Simulation summary

Within r2SCAN, the (001) surface of Y2MnZnC in #123 (top layer a half-occupied layer of MnZn, then Y2C) is found to have a surface relaxation Δz of the outer Mn atoms (relative to the slab center, outward positive) of 0.00 Å and a surface relaxation Δz of the outer Zn atoms (relative to the slab center, outward positive) of 0.02 Å.

Within HSE06, the (001) surface of Ba2YAlO5 in #14 (top layer O, then O and Ba, from the bulk band edges) is found to have an ionization potential of 6.2 eV.